{"formula": "bare Ir(111)", "case": "ordered monolayer of the carboxylic acid C8H8O2 (R-COOH → RCOO* + ½ H2, R = benzyl)", "xc": "BEEF-vdW on rev-vdW-DF2 geometries", "remark": "not checked against measurements; a thicker slab probably binds a little more strongly; a small difference, which magnifies errors", "incremental reaction energy per added molecule (3.93 → 4.49 nm⁻², negative if exothermic) [eV]": 1.8, "incremental reaction energy per added molecule (4.49 → 5.24 nm⁻², negative if exothermic) [eV]": 0.8}
{"formula": "clean Al(111)", "case": "ordered monolayer of the phosphonic acid C12H27O3P (R-PO(OH)2 → RPO3* + H2, R = dodecyl)", "xc": "BEEF-vdW on rev-vdW-DF2 geometries", "remark": "not checked against measurements; a thicker slab binds a little more weakly; a small difference, which magnifies errors; at one density or more, the molecules pull a cation off the surface, and may etch it", "incremental reaction energy per added molecule (4.15 → 4.84 nm⁻², negative if exothermic) [eV]": -8.0}
{"formula": "clean Co(0001)", "case": "ordered monolayer of the phosphonic acid C10H6F17O3P (R-PO(OH)2 → RPO3* + H2, R = 1H,1H,2H,2H-perfluorodecyl)", "xc": "r2SCAN+rVV10 on rev-vdW-DF2 geometries", "remark": "not checked against measurements; a small difference, which magnifies errors", "incremental reaction energy per added molecule (2.72 → 3.17 nm⁻², negative if exothermic) [eV]": -4.5, "incremental reaction energy per added molecule (3.17 → 3.81 nm⁻², negative if exothermic) [eV]": -2.6}
{"formula": "clean Cu(100)", "case": "ordered monolayer of the carboxylic acid C13H10O2 (R-COOH → RCOO* + ½ H2, R = biphenyl-4-yl)", "xc": "rev-vdW-DF2", "remark": "not checked against measurements; a small difference, which magnifies errors", "incremental reaction energy per added molecule (3.94 → 4.51 nm⁻², negative if exothermic) [eV]": -1.7, "incremental reaction energy per added molecule (4.51 → 5.26 nm⁻², negative if exothermic) [eV]": -0.9}
{"formula": "clean h-La₂O₃(0001) surface", "case": "ordered monolayer of the thiol C4H10S (R-SH → RS* + H*, R = butyl, H* on a surface anion)", "xc": "BEEF-vdW on rev-vdW-DF2 geometries", "remark": "not checked against measurements; a small difference, which magnifies errors; at one density or more, includes a rearrangement of the surface", "incremental reaction energy per added molecule (2.99 → 3.74 nm⁻², negative if exothermic) [eV]": -2.3, "incremental reaction energy per added molecule (3.74 → 4.99 nm⁻², negative if exothermic) [eV]": 1.5}
{"formula": "bare m-ZrO₂(001) surface", "case": "ordered monolayer of the alcohol C10H5F17O (R-OH → RO* + H*, R = 1H,1H,2H,2H-perfluorodecyl, H* on a surface anion)", "xc": "optB88-vdW on rev-vdW-DF2 geometries", "remark": "not checked against measurements; the surface may rebuild to a lower form; a small difference, which magnifies errors", "incremental reaction energy per added molecule (2.48 → 3.73 nm⁻², negative if exothermic) [eV]": -2.7}
{"formula": "bare WC(0001), ending in W", "case": "ordered monolayer of the carboxylic acid C11H5F17O2 (R-COOH → RCOO* + ½ H2, R = 1H,1H,2H,2H-perfluorodecyl)", "xc": "optB88-vdW on rev-vdW-DF2 geometries", "remark": "not checked against measurements; a small difference, which magnifies errors; at one density or more, a carboxylate has bent over, and binds through its carbon too", "incremental reaction energy per added molecule (2.28 → 2.73 nm⁻², negative if exothermic) [eV]": -3.7, "incremental reaction energy per added molecule (2.73 → 3.42 nm⁻², negative if exothermic) [eV]": -3.0}
{"formula": "clean β-Mo₂N(001) slab", "case": "ordered monolayer of the carboxylic acid C5H10O2 (R-COOH → RCOO* + ½ H2, R = butyl)", "xc": "BEEF-vdW on rev-vdW-DF2 geometries", "remark": "not checked against measurements; r2SCAN+rVV10's magnetism here may be an artefact; the uncoated surface has a lower, rebuilt form; a small difference, which magnifies errors", "incremental reaction energy per added molecule (3.69 → 5.54 nm⁻², negative if exothermic) [eV]": -2.1}
{"formula": "adsorbate-free rutile-type SnO₂(110)", "case": "ordered monolayer of the phosphonic acid C6H6F9O3P (R-PO(OH)2 → RPO3H* + H*, R = 1H,1H,2H,2H-perfluorohexyl, H* on a surface anion)", "xc": "optB88-vdW on rev-vdW-DF2 geometries", "remark": "not checked against measurements; sensitive to the slab's thickness; a small difference, which magnifies errors; at one density or more, a proton has passed between the heads, so the equation gives their average form; at one density or more, protons moved, so the layer isn't quite the equation's product", "incremental reaction energy per added molecule (2.33 → 3.11 nm⁻², negative if exothermic) [eV]": -2.5}
{"formula": "clean Pt(111)", "case": "ordered monolayer of the phosphonic acid C12H24F3O3P (R-PO(OH)2 → RPO3H* + ½ H2, R = 12,12,12-trifluorododecyl)", "xc": "BEEF-vdW on rev-vdW-DF2 geometries", "remark": "not checked against measurements; a small difference, which magnifies errors", "incremental reaction energy per added molecule (3.75 → 4.28 nm⁻², negative if exothermic) [eV]": -1.0}
{"formula": "bare Au(111)", "case": "ordered monolayer of C6H6O (R-OH → RO* + ½ H2, R = phenyl)", "xc": "optB88-vdW on rev-vdW-DF2 geometries", "remark": "not checked against measurements; without the herringbone reconstruction; a small difference, which magnifies errors", "incremental reaction energy per added molecule (3.43 → 3.92 nm⁻², negative if exothermic) [eV]": 0.0, "incremental reaction energy per added molecule (3.92 → 4.58 nm⁻², negative if exothermic) [eV]": 0.4}
{"formula": "bare m-WO₃(001) surface", "case": "ordered monolayer of C6H6O (R-OH → RO* + H*, R = phenyl, H* on a surface anion)", "xc": "optB88-vdW on rev-vdW-DF2 geometries", "remark": "not checked against measurements; a small difference, which magnifies errors; at one density or more, protons moved, so the layer isn't quite the equation's product", "incremental reaction energy per added molecule (1.84 → 3.69 nm⁻², negative if exothermic) [eV]": -1.7}